DFT results

Within v2-sregTM, S incorporated on the Te sublattice (site 4 of 4) in Pd₃PtTe₈ (space group P3̄m1, No. 164) (4.17% S) is found to have a density of states within about 0.4 eV of the Fermi level of 0.445 states/eV per atom.
Within DFT-PBEsol, a neutral S vacancy (site 2 of 2) in PS₄Sc₅ (space group Immm, No. 71) (30-atom cell) is found to have a density of states within about 0.4 eV of the Fermi level of 0.465 states/eV per atom.
Ni incorporated on the Zn sublattice (next to 4 Ge and 8 Pt) in GeMgPt₄Zn₂ (space group P4/mmm, No. 123) (25% Ni) was studied in DFT-PBEsol, where its density of states within about 0.4 eV of the Fermi level equals 0.364 states/eV per atom, its spin polarisation near the Fermi level equals -5.58 %, its net spin moment of the cell equals 0.234 μB and its largest spin moment on one atom equals 0.169 μB.
Within r2SCAN+rVV10, FeNb₆Rh (space group Pm3̄, No. 200) is found to have a density of states within about 0.4 eV of the Fermi level of 0.747 states/eV per atom.
A neutral Cs vacancy (3-fold site) in AuCdCs₂O (space group P1̄, No. 2) (30-atom cell) was studied in DFT-HSE06, where its density of states within about 0.4 eV of the Fermi level equals 0.119 states/eV per atom.
GeMo₅Nb₆ (space group C2/m, No. 12) was studied in DFT-PBEsol, where its density of states within about 0.4 eV of the Fermi level equals 0.630 states/eV per atom.
Within HISS, a neutral P vacancy in P₄Pa₃ (space group I4̄3d, No. 220) (28-atom cell) is found to have a density of states within about 0.4 eV of the Fermi level of 0.749 states/eV per atom.
La2PSe (space group C2/c) was studied in AM05, where its density of states within about 0.4 eV of the Fermi level equals 0.406 states/eV per atom.
Within DFT (LDA), Cl substituting for O in Bi3Se3O (space group P63/m) (1 in 4) (remark: doubtful) is found to have a density of states within about 0.4 eV of the Fermi level of 0.291 states/eV per atom.
Within DFT (LDA), Co₂Ni₅PdPt (space group Cm, No. 8) is found to have a density of states within about 0.4 eV of the Fermi level of 1.379 states/eV per atom, a spin polarisation near the Fermi level of -61.96 % and a largest spin moment on one atom of 1.746 μB.
Ga incorporated on the In sublattice (14-fold site) in Ca₄In₃Mg (space group R3̄m, No. 166) (1 in 12) was studied in DFT-HSE06, where its density of states within about 0.4 eV of the Fermi level equals 0.389 states/eV per atom.
Zn incorporated on the Ga sublattice in Ga₂Sc₅Te (space group Fmmm, No. 69) (1 in 8) was studied in TM, where its density of states within about 0.4 eV of the Fermi level equals 1.114 states/eV per atom.
Au substituting for Ru (site 8 of 9) in Ru9Ir7 (space group P3m1) (11.1% Au) was studied in rev-vdW-DF2, where its density of states within about 0.4 eV of the Fermi level equals 0.929 states/eV per atom.
A neutral Cu interstitial in BiGaGe₃Te₆ (space group Cm, No. 8) (33-atom cell) was studied in DFT-r2SCAN, where its density of states within about 0.4 eV of the Fermi level equals 0.293 states/eV per atom.
Al₃Ga₇ (space group P1̄, No. 2) was studied in r2SCAN+D4+SOC, where its density of states within about 0.4 eV of the Fermi level equals 0.366 states/eV per atom.
Within TM, Al₁₅La₈NiPd₁₂Pt₄ (space group I4̄m2, No. 119) is found to have a density of states within about 0.4 eV of the Fermi level of 0.731 states/eV per atom.